DFT results

Formula, System, Functional, Remark, Barrier to migrate 10 Å from its lowest site [eV]
Cu dissolved interstitially in a-SiCN:H with 39% H, "charge state +1, averaged over cells", r2SCAN+rVV10 on r2SCAN geometries, not checked against measurements; the glass is a bond-switching model, 1.41
an extra Sc atom in hydrogenated amorphous silicon carbonitride (SiCN:H) with 39% H, "charge +1, mean over cells", r²SCAN, not checked against measurements; the glass is a bond-switching model; an electronic state is unsure, 4.05
additional copper atom in the amorphous ZnSnO3 matrix, "charge state +2, averaged over cells", PBEsol on r2SCAN geometries, not checked against measurements; a learned potential made the glass, 1.61
one La interstitial in phosphorus-doped silica glass with one P per eight Si, "charge state +1, averaged over cells", HSE06 on r2SCAN geometries, not checked against measurements; the glass is a bond-switching model; a lower path may be missing; a saddle is unconfirmed, 2.86
additional Zn atom in porous low-k organosilicate (SiCOH) containing two CH3 groups for every three Si, "charge state 0, averaged over cells", PBEsol on r2SCAN geometries, not checked against measurements; the glass is a bond-switching model, 0.04
"interstitial molybdenum impurity in amorphous hydrogenated silicon-rich nitride (SiN:H, 13% H)", "charge state +1, averaged over cells", r2SCAN+rVV10 on r2SCAN geometries, not checked against measurements; the glass is a bond-switching model; an electronic state is unsure, 3.21
an extra Mo atom in amorphous TiO2, "charge +6, mean over cells", HSE06 on r2SCAN geometries, not checked against measurements; a learned potential made the glass; a saddle is unconfirmed; a lower path may be missing, 6.12
Na_i in a-C:H with 36 at.% H, "charge state 0, averaged over cells", PBEsol on r2SCAN geometries, not checked against measurements; the glass is a bond-switching model; charge or spin leaves the guest in some cells, 1.11
additional copper atom in the amorphous Si3N4 matrix, "charge state +1, averaged over cells", HSE06 on r2SCAN geometries, not checked against measurements; a learned potential made the glass; the guest binds to a flaw of the glass in some cells, 2.52
additional ruthenium atom in the amorphous Zr2Al2O7 matrix, "charge state +2, averaged over cells", DD-PBE0 on r2SCAN geometries, not checked against measurements; a learned potential made the glass; a lower path may be missing, 3.68
single In impurity atom in low-density glassy SiO2, "charge state +1, averaged over cells", r2SCAN+rVV10 on r2SCAN geometries, not checked against measurements; the glass is a bond-switching model, 0.35
an extra Al atom in amorphous CaMgSi2O6, "charge +3, mean over cells", r2SCAN+rVV10 on r2SCAN geometries, not checked against measurements; a learned potential made the glass; a lower path may be missing, 3.98
In dissolved interstitially in a-SiCN:H with 39% H, "charge state +1, averaged over cells", r²SCAN, not checked against measurements; the glass is a bond-switching model, 1.01
additional cobalt atom in the amorphous HfSiO4 matrix, "charge state 0, averaged over cells", PBEsol on r2SCAN geometries, not checked against measurements; a learned potential made the glass; charge or spin leaves the guest in some cells; an electronic state is unsure, 1.59
single Na atom inserted into an organosilicate glass network (SiCOH) with a 2:3 ratio of methyl groups to Si atoms, "charge state 0, averaged over cells", PBEsol on r2SCAN geometries, not checked against measurements; the glass is a bond-switching model; charge or spin leaves the guest in some cells, 0.38
added Mo atom in a-SiBCN (8% H), "charge state +1, averaged over cells", DD-PBE0 on r2SCAN geometries, "not checked against measurements; the glass is a bond-switching model; an electronic state is unsure; the guest binds to a flaw of the glass in some cells; may be too low, as a lower state was found; a lower path may be missing", 3.89
one Cu interstitial in phosphorus-doped silica glass with one P per eight Si, "charge state +1, averaged over cells", DD-PBE0 on r2SCAN geometries, not checked against measurements; the glass is a bond-switching model, 1.04
an extra Al atom in amorphous Sc2O3, "charge +3, mean over cells", PBEsol on r2SCAN geometries, not checked against measurements; a learned potential made the glass; a lower path may be missing, 3.56
interstitial In atom in fluorinated silicate glass (SiOF) containing 7% F, "charge state +1, averaged over cells", DD-PBE0 on r2SCAN geometries, not checked against measurements; the glass is a bond-switching model, 1.21
an extra Mo atom in amorphous Si4O5N2, "charge +1, mean over cells", DD-PBE0 on r2SCAN geometries, not checked against measurements; a learned potential made the glass; a saddle is unconfirmed; an electronic state is unsure, 2.33
borosilicate glass with 4 B per 15 Si and one extra Ga atom, "charge state +1, averaged over cells", r²SCAN, not checked against measurements; the glass is a bond-switching model; a lower path may be missing, 0.64
additional aluminum atom in the amorphous Al3O3N matrix, "charge state +3, averaged over cells", DD-PBE0 on r2SCAN geometries, not checked against measurements; a learned potential made the glass; a lower path may be missing, 2.93
additional sodium atom in the amorphous TiO2 matrix, "charge state +1, averaged over cells", DD-PBE0 on r2SCAN geometries, not checked against measurements; a learned potential made the glass, 2.45
additional lanthanum atom in the amorphous Al2SiO5 matrix, "charge state +3, averaged over cells", r²SCAN, not checked against measurements; a learned potential made the glass; a lower path may be missing, 4.23